DFT results

## clean 2×1-reconstructed Si(001) surface, band of the bend of SiH bonded to three Si (2 modes per cell) at the reacting site after the step Si2H6(g) → Si2H5* + H* (at neighbouring atoms of two dimers in one row (bare Si and bare Ge)), 2.4 nm² surface cell
r2SCAN+rVV10 results
remark: not checked against measurements; this method's intensities are noisy on Si and Ge, and weak ones by twofold or more; the product may have lower forms
I<sub>IR</sub> per cell (E ⊥ surface): 0.0 km/mol